When tetragonal ordered Ta0.5Nb2.5Si2 in P4/m is calculated with GGA-PBEsol, the compression modulus is 209 GPa.
When trigonal TiMoSi3C5 in P3m1 is calculated with r²SCAN, the enthalpy of formation is 0.0 eV atom⁻¹.
We ran HISS on W2TiSiC4 in P3m1 (+2% biaxial strain in the (0001) plane) and found that its atomic volume is 12 Å^3/atom.
We ran GGA-PBEsol on tetragonal TiMoCu intermetallic in P4/nmm and found that its intrinsic resistivity at 300 K is 13 uOhm cm.
When tetragonal ordered Mg0.5Zn0.25Cd0.25S in I-4 is calculated with PBEsol+D3(BJ), the harmonic mean of the directional hole effective masses is 0.490 m0.
When Ba3In2As2P2 in C2 is calculated with DD-r²SCANH, the calculated E_gap is 1.8 eV.
In the lab, unstrained InSe (rhombohedral, R3m) shows a smallest direct gap of 1.35 eV. When γ-InSe in R3m (+1.12% shear strain between [1-100] and [11-20]) is calculated with DD-RSH-CAM, the calculated direct gap Eg,dir is 1.493 eV.
When cubic ScHfAl4 intermetallic in F-43m is calculated with vdW-DF-cx (remark: without LO-TO splitting), the top zone-centre optical mode is 493 1/cm.
When monoclinic TiRhCu intermetallic in C2/c (under biaxial strain of +3% in the (010) plane) is calculated with HSE, the calculated E_gap is 0.0 eV.
We ran PET-OMAD-S (machine-learned potential) on tetragonal AlMoPt6 intermetallic in P4/mmm and found that its shear modulus (VRH average) is 94.62 GPa, its Hill-averaged Young's modulus is 252.3 GPa, its C11 is 349.7 GPa, its C12 is 210.1 GPa, its C13 is 199.8 GPa and its C33 is 348.9 GPa.
We ran r²SCAN+rVV10 on rhombohedral cadmium zinc sulfide Cd3Zn4S7 in R3m and found that its harmonic mean of the directional hole effective masses is 0.543 m0.
We ran HSE on orthorhombic ordered Mg0.25Zn0.75F2 in Immm (remark: doubtful) and found that its harmonic mean of the directional hole effective masses is 1.789 m0.